Calculated properties

With r2SCAN-L, we obtain for Hf3Zr3Pt4Ni2 (space group Pm, monoclinic) (superlattice, 1/1 stacking) a mean density of states in a window of roughly ±0.4 eV centred on EF of 0.719 states/eV per atom.
Calculations on ZrSnS2TeSe (space group Pm) (1 + 1 superlattice) with HISS+SOC yield a mean density of states in a window of roughly ±0.4 eV centred on EF of 0.134 states/eV per atom.